Simulation summary

- Ba2Sr3Nb4O15 (P3m1): r2SCAN0 theoretical electronic band gap 5.25 eV
- ReMo₂WB₈ (Pm): LAK theoretical electronic band gap 0.00 eV
- Y₆Ru₅Ag (Immm): DFT-PBEsol theoretical electronic band gap 0.00 eV
- Cs₂NaTiBr₆, (110) film, t ≈ 8 Å, outermost Br atoms replaced with I: DFT-PBEsol theoretical electronic band gap 0.00 eV